Mg substituting for Sn in chalcopyrite ZnSnP2 [I-42d] (1 in 10) was studied in LDA+U (remark: doubtful), where its total magnetic moment per cell equals 0.015 μB. Within PBEsol, a Va_{Na}[0] center in CrNa2O4 [I-42m, #121] (28-atom cell) is found to have a total magnetic moment per cell of 1 μB and a max. atomic spin moment ms of 0.079 μB.